First-principles data

wurtzite GaN alloyed with Zn and Ta at 33.3% and 16.7% of the cation sites, respectively, 0 GPa, Ga24Zn16Ta8N48 quasirandom supercell, single configuration, one polar domain by LDA (remark: not checked against measurements) → piezoelectric coefficient e33 1.63 C/m2, piezoelectric coefficient e31 -0.47 C/m2, piezoelectric coefficient e15 -0.20 C/m2, e31,f piezoelectric coefficient of a substrate-clamped film -1.19 C/m2
p(2×1)-O/Mo(110) (0.5 ML, threefold hollow), surface Mo atom (bonded to O, H and 10 Mo, and to N of the adsorbate; 1.1 Å below the adsorbate-free surface's top heavy atom) beside the adsorbed product of the step N2H4 → NHNH2* + H* (N2H4 dissociates at a bond to H), adsorbed at a surface density of 0.89 × 10¹⁴ per cm² by r²SCAN on r²SCAN+rVV10 geometries (remark: the product may have lower forms) → net Bader charge of the molybdenum atom in the ground state 0.73 e, final-state partial charge on Mo from Bader analysis, including the charge of the core hole 0.27 e
GaP, vacancy–N defect pair (V_{P}–N_{P}), lowest-energy configuration for each charge state by r²SCAN (remark: one charge would lose its carrier to a band; not checked against measurements) → (3+/1+) defect level above the top of the valence band -0.11 eV, pressure coefficient of the (+3/+1) transition level relative to the valence band maximum -84 meV/GPa, pressure coefficient of E_C − ε(+3/+1) 65 meV/GPa
a-In–Ga–Zn–O with cation ratio In:Ga:Zn = 1:3:2, O atom (bonded to 1 In and 2 Ga; to 1 In, 2 Ga and 1 Zn without the defect; 1.55 Å from the defect) at an O vacancy (charge +2; the missing O was bonded to 2 In and 1 Ga; nearest metals Ga at 2.0 Å, Ga at 2.4 Å, In at 2.4 Å, In at 3.0 Å and Ga at 3.0 Å) by LAK on r²SCAN geometries (remark: such values missed their lab check; a learned potential made the glass; includes a lasting rearrangement of the glass) → ¹⁷O quadrupolar coupling constant C_Q 3.31 MHz
gaseous Ti(SH), name: (sulfanyl)titanium by binary-encounter-Bethe (BEB) theory on Hartree-Fock orbitals with an ωB97M-V threshold (remark: not checked against measurements; its ionization threshold is unsure; Hartree-Fock's electronic state may differ from DFT's) → maximum total electron-impact ionization cross section 9.04 Å², peak position of the electron-impact ionization cross section 54 eV
substrate-free Hf0.5Zr0.5O2 film with a thickness of 3 cation layers, cut parallel to the (001) plane of the polar Pca21 crystal, polar axis c, Hf and Zr in alternate planes, 1×2 cell, with 1 × (O²⁻ added on the positive face and O²⁻ taken off on the negative face) per 53 Å² cell, faces named by its polarization as cut by r²SCAN on r²SCAN+rVV10 geometries (remark: not checked against measurements) → bulk energy of the parent phase with respect to monoclinic P21/c bulk 55.3 meV per cation
the reaction cyclo[C(CHCH2)CHCHCHCH]* + O* → cyclo[C(CHCH)CHCHCHCH]* + OH* on Ni(111) by rev-vdW-DF2 → length of the breaking C-H bond in the transition state 1.44 Å, transition-state H–O distance for the bond being formed 1.27 Å, modulus of the imaginary harmonic frequency of the transition structure on a rigid slab 1561 1/cm, net Bader charge of the adsorbate at the transition state -1.31 e, ZPE(TS) − ZPE(reactant state) -0.15 eV
amorphous SiO2 with 4.1 OH groups/nm², C atom (in C9H24HfN3; bonded to 3 H and C; one of 3 alike) of the adsorbed product of the step O-H* + Hf(NEtMe)4 → O-Hf(NEtMe)3* + HNEtMe, adsorbed at a surface density of 0.69 × 10¹⁴ per cm² by r²SCAN on r²SCAN+rVV10 geometries (remark: one small patch, and a learned potential made the glass; the surface is metastable, as it has a lower form; the product may have lower forms) → net Bader charge of the carbon atom in the ground state 0.03 e, final-state partial charge on C from Bader analysis, including the charge of the core hole -1.14 e, screening electrons gained by the adsorbate with the core hole (Bader count, which overstates charge transfer) 0.06, initial-state ΔBE(C 1s) range across like atoms (max − min) 0.30 eV
zinc-blende SiGe [F-43m], Se on Si's site, an ordered alloy, in its lowest form at each charge by DD-r²SCAN (remark: not checked against measurements) → relaxation volume for q = +2, E_F at the VBM 9.6 Å3, relaxation volume for q = +2, E_F at the CBM 4.3 Å3, strain derivative of the defect formation energy, dE_f/dε, for biaxial tension in the (001) plane, q = +2, E_F at the VBM -68 meV/%, linear coefficient of E_f(ε) for uniaxial stress in the [110] direction, ε > 0 in tension, charge state +2, ε_F at the VBM -33 meV/%
amorphous In-Zn oxide (In:Zn = 2:1), O atom (bonded to 4 In; 3.82 Å from the defect) at interstitial H (charge +1; as a hydroxyl; nearest metals In at 2.6 Å, Zn at 2.6 Å, In at 2.7 Å, In at 3.1 Å and In at 3.2 Å) by r²SCAN (remark: such values missed their lab check; a learned potential made the glass; includes a lasting rearrangement of the glass; the sign means little, as η is near 1) → ¹⁷O quadrupolar coupling constant C_Q -2.09 MHz, quadrupolar asymmetry parameter η_Q 0.92
amorphous Ga2O3, Ga atom (bonded to 6 O at 1.90 to 2.09 Å) (the lower in coupling of 2 such), pristine structure from quench run 1 by LAK on r²SCAN geometries (remark: such values missed their lab check; a learned potential made the glass) → nuclear quadrupole coupling constant C_Q of ⁷¹Ga 7.9 MHz
an isolated pair of neutral Ar and La atoms, lowest electronic state found by scalar-relativistic r²SCAN → E_HOMO at R = 3.25 Å -2.77 eV, E_HOMO at R = 3.5 Å -2.84 eV